Calculated properties

When a (2 2 1) slab of Li4TiO4 (lithium orthotitanate) in Cmcm is calculated with r2SCAN, the specific surface energy is 0.77 J m-2.